{"compound": "elementary step MoOCl₄* → MoCl₄* + O* on tetragonal MoSi₂(112) (Si termination) with CH₃ pre-adsorbed at 6.5 per nm²", "system": "1.24 nm² cell", "method": "rev-vdW-DF2", "remark": "the layer has a lower arrangement that the search missed; the saddle has no imaginary mode on a rigid slab; the surface itself rearranges; the layer rearranges into a higher form than its reference, and a lower one may exist; may include a further rebuilding of the surface", "Mo-O separation at the saddle point for the dissociating bond [Å]": 3.42, "q_Bader(ads) at the TS [e]": -1.73, "ΔZPE‡ (forward) [eV]": -0.02}